Calculated properties

NaTaB3 (space group R-3m) was studied in r2SCAN+rVV10, where its bulk modulus B equals 107 GPa.
Within Boltzmann equation in r2SCAN, K2 Mg1 Sn1 (space group P21/m) (temperature: 300) is found to have a directionally averaged lattice thermal conductivity κ_L at 300 K from the r2SCAN phonon BTE of 0.92 W/mK, a minimum over directions of the lattice thermal conductivity κ_l at 300 K from r2SCAN Boltzmann transport of 0.56 W/mK, a κ_L,max/κ_L,min at 300 K (r2SCAN, BTE) of 2.74, a mean relative phonon linewidth at 300 K (BTE, r2SCAN) of 4.90 % and an off-diagonal fraction κ_OD/κ_L at 300 K (BTE, r2SCAN) of 15.00 %.
Within r2SCANh, O4 U1 Zn1 (space group P21/c) is found to have an average volume per atom of 13 A^3/atom.
MgAl2Se4 (space group Pc) was studied in derived from HSE06, and from the study of self-trapping (r2SCAN+rVV10, with the carrier's self-interaction removed), with any spin-orbit correction, where its calculated separation of the self-trapped hole level from the CBM (any SOC correction included in the gap) equals 2.62 eV.
Within DFT-PBEsol, Au1 Br7 C4 Hf8 Se1 (space group P3m1) is found to have an average volume per atom of 20 A^3/atom.
Within DFT-r2SCAN, C6 Na1 Sn2 Ta7 (space group P-6m2) is found to have a formation energy per atom of -0.5 eV per atom.
Within DFT-HSE06, As2 Ga1 Rh3 (space group Pnma) is found to have a calculated band gap of 0.0 eV.
Nb3 Ni5 O12 (space group R3) was studied in r2SCAN+U, where its bulk modulus B equals 191 GPa.